First-principles data

| compound | symmetry | system | method | remark | result |
|---|---|---|---|---|---|
| Cd5S2Se3 | C2 | - | HSE06 | - | calculated bandgap 1.68 eV |
| Mg3Y3Cu2Ga | P31m | neutral Ga-on-Y antisite, 27-atom cell, from the pure elements | LDA | doubtful: it includes the strain energy of another functional's geometry | E_form 1.21 eV |